rhombohedral NbSSe (space group R3m, rhombohedral), 2D form, 1 layer
functional: vdW-DF-cx
remark: doubtful
vacuum work function: 5.83 eV

TiGeSi (space group C2/c), (001) surface, 8.6 Å film
functional: WC
vacuum work function: 3.93 eV

monoclinic Ta2NbAl9(100) surface (space group C2/m, monoclinic), 4.2 Å film
functional: WC
vacuum work function: 4.06 eV

Mn3Ir, (0001)-oriented film, about 8 Å thick
functional: DFT (PBEsol)
vacuum work function: 5.13 eV

Al, (0001)-oriented film, about 7 Å thick, with In for the outermost Al
functional: DFT (PBEsol)
remark: doubtful
vacuum work function: 3.98 eV

LiPt, (11-20)-oriented film, about 8 Å thick, with Ag for the outermost Li
functional: DFT-LDA
vacuum work function: 4.78 eV

trigonal Nb2N3(10-10) surface (space group P-3m1, trigonal), 7.8 Å film
functional: r2SCAN meta-GGA
vacuum work function: 3.73 eV

hexagonal LiHg3(0001) surface (space group P6_3/mmc, hexagonal), 7.1 Å film
functional: DFT-LDA
vacuum work function: 4.37 eV

HfMoN2 (space group P-6m2), (11-20) surface, 7.4 Å film
functional: DFT (PBEsol)
vacuum work function: 3.97 eV

fluorite-type CoSi2 (space group Fm-3m), (111) surface, 6.1 Å film
functional: DFT (PBE)
vacuum work function: 5.13 eV
measured: CoSi2 (Fm-3m): work function = 4.62 eV (polycrystal)

rhombohedral PbCdTe2(11-20) surface (space group R-3m, rhombohedral), 6.6 Å film
functional: DFT (PBEsol)
vacuum work function: 4.20 eV

Nb3Te4 (space group P63/m), (0001) surface, 5.4 Å film
functional: r2SCAN+rVV10
vacuum work function: 4.55 eV

HfTiGe2Si2 (space group C2), (100) surface, 8.7 Å film
functional: PW91
vacuum work function: 4.09 eV

orthorhombic W2MoSi6(001) surface (space group C222, orthorhombic), 6.6 Å film
functional: HSE06 hybrid DFT
vacuum work function: 4.43 eV

PdAuSn8, (010)-oriented film, about 12 Å thick (on the ordered crystal's own axes), with Sb for the outermost Sn
functional: DFT (PBE)
vacuum work function: 4.25 eV

Ag2CuSn (space group Pmmn), (100) surface, 7.1 Å film
functional: RPBE
vacuum work function: 4.14 eV

monoclinic Ta4NbC5(100) surface (space group C2/m, monoclinic), 9.1 Å film
functional: vdW-DF-C09
vacuum work function: 4.05 eV

WN, (10-10)-oriented film, about 8 Å thick, with In for the outermost W
functional: DFT (PBE)
vacuum work function: 3.67 eV

GaSe, neutral vacant Ga site in a sheet, 36-atom cell
functional: DFT (PBE)
vacuum work function: 5.62 eV

orthorhombic VTiO4(010) surface (space group Cmmm, orthorhombic), 9.8 Å film
functional: DFT (PBEsol)
vacuum work function: 5.24 eV

monoclinic Ru2Sb2TeS(001) surface (space group P2_1, monoclinic), 12.0 Å film
functional: LAK
remark: doubtful
vacuum work function: 4.08 eV

orthorhombic PdSeS(100) surface (space group Pca2_1, orthorhombic), 11.5 Å film
functional: revPBE
vacuum work function: 4.47 eV

orthorhombic PdPtGeSi(100) surface (space group Pmn2_1, orthorhombic), 5.4 Å film
functional: DFT (PBEsol)
vacuum work function: 4.70 eV

Nb2Mn (space group P-3m1), (0001) surface, 8.5 Å film
functional: DFT (PBEsol)
remark: doubtful
vacuum work function: 3.20 eV

CuO (space group P42/mmc), (101) surface, 5.0 Å film
functional: DFT (PBEsol)
vacuum work function: 5.63 eV
measured: CuO (tenorite, C2/c): work function = 5.3 eV

orthorhombic NbPSe(001) surface (space group Immm, orthorhombic), 6.2 Å film
functional: DFT (PBEsol)
vacuum work function: 4.93 eV

cubic LiPd2Sb(110) surface (space group Fm-3m, cubic), 6.8 Å film
functional: DFT (PBE)
vacuum work function: 4.21 eV

γ-MoC(11-20) surface, 10.1 Å film
functional: DFT (PBE)
vacuum work function: 4.21 eV
measured: MoC (phase not stated): work function = 3.8 eV

SrCu2Sb2 (space group P4/nmm), (110) surface, 9.0 Å film
functional: optB86b-vdW
vacuum work function: 4.18 eV

orthorhombic BaFe2S3(110) surface (space group Cmcm, orthorhombic), 20.3 Å film
functional: DFT (PBE)
remark: doubtful
vacuum work function: 3.40 eV

monoclinic MnPSe3 (space group C2/m, monoclinic), 2D form, 2 layers
functional: rVV10
remark: not the ground state
vacuum work function: 5.03 eV

tetragonal WMo(110) surface (space group P4/mmm, tetragonal), 6.7 Å film
functional: DFT (PBE)
vacuum work function: 4.78 eV